DFT results

NiCuO4 (Imma), (110) surface plane, 7.9 Å thick film / PBEsol / γ_surf: 0.88 J/m2
CuO (P42/mmc), (101) surface plane, 10.3 Å thick film / PBE / γ_surf: 0.60 J/m2
Cs2Ni3Se4 (Fmmm), (110) surface plane, 5.4 Å thick film / PBE / γ_surf: 0.55 J/m2
ordered CuIn0.5Al0.5O2 (P-3m1), (10-10) surface plane, 8.0 Å thick film / r²SCAN+D3(BJ)-ATM (remark: doubtful: it includes the strain energy of another functional's geometry) / γ_surf: 0.85 J/m2
ordered GeS0.2Te0.8 (Cm), (010) surface plane, 8.1 Å thick film / PBE (remark: doubtful: it includes the strain energy of another functional's geometry) / γ_surf: 0.15 J/m2
LaCuOSe (P4/nmm), (100) surface plane, 8.0 Å thick film / LDA (remark: doubtful: it includes the strain energy of another functional's geometry) / γ_surf: 0.87 J/m2
IrCo4 (C2/m), (100) surface plane, 3.6 Å thick film / PBE / γ_surf: 2.26 J/m2
In2CS (R3m), (11-20) surface plane, 7.7 Å thick film / PBE / γ_surf: 0.73 J/m2
orthorhombic MgGeN2 (Pna21), (010) surface, 9.9 Å film / PET-OMAD-S (machine-learned potential) / γ_surf: 1.77 J/m2
SrAg2Si2 (I4/mmm), (100) surface plane, 6.6 Å thick film / PBE / γ_surf: 0.93 J/m2
alpha-Zr (P63/mmc), (11-20) surface plane, 4.8 Å thick film / BLYP (remark: doubtful: it includes the strain energy of another functional's geometry) / γ_surf: 1.24 J/m2; vs measured: Zr (α (hcp), P63/mmc): mean surface energy = 1.9 J/m²
ordered HfGe0.5Si1.5 (C2), (100) surface plane, 8.8 Å thick film / PBEsol / γ_surf: 1.88 J/m2